In₂Te₃ analogue of monolayer α-In₂Se₃, coherent polarization switching at fixed lattice, from fourfold-coordinated metal at the bottom and sixfold at the top, s = path length over all atoms / r2SCAN+rVV10 (remark: not checked against measurements) / height of the middle anion above the metals' mean at s = 0.29 Å: 0.46 Å / height of the middle anion above the metals' mean at s = 0.59 Å: 0.43 Å / height of the middle anion above the metals' mean at s = 0.88 Å: 0.40 Å / height of the middle anion above the metals' mean at s = 1.19 Å: 0.35 Å / height of the middle anion above the metals' mean at s = 1.49 Å: 0.29 Å / height of the middle anion above the metals' mean at s = 1.8 Å: 0.22 Å
ordinary As-As bond with 2 additional hydrogen atoms close to the interface between an Al₂O₃ overlayer and As-terminated GaAs(001), 1.0 Å into the GaAs from its upper (001) interface with Al₂O₃, arsenic-terminated (interface 1) / r2SCAN (remark: one site in one model; one charge is only metastable; the same calculation in HSE06 missed its lab check) / Fermi level position above the GaAs VBM where the stable charge state changes between +1 and 0: -0.59 eV
InAl₃As₄ (space group P4̄3m, cubic), Zn on the Al site (Zn_Al), alloy with ordered site occupancies / DD-RSH-CAM (remark: this method missed its lab check) / highest stable charge state: 0.00 e / lower end of the stable charge-state range: -1 e
In-Ga-O in the amorphous phase (In:Ga at. ratio 3:1), In atom (bonded to 6 O; 2.72 Å from the defect) at an O vacancy (charge +2; the missing O was bonded to 3 In and 1 Ga; nearest metals In at 2.1 Å, Ga at 2.4 Å, In at 2.5 Å, In at 2.7 Å and Ga at 3.3 Å) / HSE06 on r2SCAN geometries (remark: such values missed their lab check, which had only other elements; a learned potential made the glass) / ¹¹⁵In NMR quadrupolar coupling parameter C_Q: -168 MHz
aqueous ligand substitution [Te(HPO₄)(OH)₅]⁻ + H₃PO₄ → [TeO(H₂PO₄)₂(OH)₃]⁻ + H₂O, ligand, in any protonation state: phosphate / ωB97M-V/SMD//B3LYP-D4 with 12 explicit outer waters (remark: not checked against measurements, and ωB97M-V/SMD's mean absolute error on binding constants is 2.5 log units; a species may have a lower form) / common logarithm of the reaction equilibrium constant at 25 °C: -0.8 / standard molar Gibbs energy of reaction at 25 °C: 4.7 kJ mol⁻¹
process S(O)₂(OH)(OOH) + SiH₂(OH)(SiH₃) → H₂SO₄ + SiH₂(OH)(OSiH₃) in the aqueous phase, purely implicit solvation in pure water, undissociated molecules at 1 M / LC-ωPBE-D3(BJ)/SMD//B3LYP-D4 (remark: checked against only a few measurements) / free energy of reaction ΔG_r (T = 25 °C): -550.5 kJ mol⁻¹
gaseous Al(CF3)Cl2, name: dichloro(trifluoromethyl)aluminium / G0W0@ωB97X-D3(BJ)//ωB97X-D3(BJ) / E_B of occupied level 1 (numbered from the HOMO, degenerate levels grouped): 12.2 eV
bare wurtzite ZnO(10-10), ordered monolayer of the carboxylic acid C7HF5O2 (R-COOH → RCOO* + H*, R = pentafluorophenyl, H* on a surface anion) / optB88-vdW on rev-vdW-DF2 geometries (remark: this kind of calculation missed its lab check) / grafting density giving the lowest per-molecule energy (of 2.39, 2.98 and 3.98): 2.98 molecules/nm²
Ga-Zn-O in the amorphous phase (Ga:Zn at. ratio 2:1), O atom (bonded to 3 Ga at 1.86 to 1.90 Å), quenched, defect-free, sample ID 7 / HSE06 on r2SCAN geometries (remark: such values missed their lab check; a learned potential made the glass) / C_Q (e²qQ/h) of ¹⁷O: 5.85 MHz
H₃PO₄-promoted aqueous-phase hydrolysis of the Si-N linkage in the Si(OH)₃-NHSi(CH₃)₃ cluster representing SiCN, 3 additional explicit H₂O, etchant at 1 mol L⁻¹, associative reaction path / ωB97M-V/C-PCM//B3LYP-D4 (remark: this method missed its lab check; ωB97M-V's Si-N barriers are far below those from measured etch rates) / activation free energy at 25 °C (largest rise from the reactants or any earlier minimum): 31.6 kJ mol⁻¹ / per-bond log10 TST rate (rate in s⁻¹) for 1 M etchant at T = 25 °C: 7.3
the aqueous cleavage of the Sn-O bond of SnF3-OSi(OH)3 (a cluster model of a silicate of Sn) by HF with H3O⁺, 3 further explicit waters, etchant at 1 mol/L, its parts already together, a path on which the metal first binds the new group / r2SCAN-D4/SMD//B3LYP-D4 (remark: this method missed its lab check; in ωB97M-V/SMD it lies below a neighboring minimum, so is no barrier from that side; includes the metal's uptake of water; the metal may hold too few waters; forms with a further bridge, which can be much lower, were left out) / Gibbs free energy change from the isolated reactants to the second transition state (hydrogen transfer) at 25 °C: -108.8 kJ mol⁻¹
amorphous Ga-Zn oxide (Ga:Zn = 5:1), Zn atom (bonded to 4 O at 1.91 to 2.11 Å), defect-free, quenched sample 7 / HSE06 on r2SCAN geometries (remark: such values missed their lab check; a learned potential made the glass) / ⁶⁷Zn quadrupole coupling C_Q (eQV_zz/h): -27.0 MHz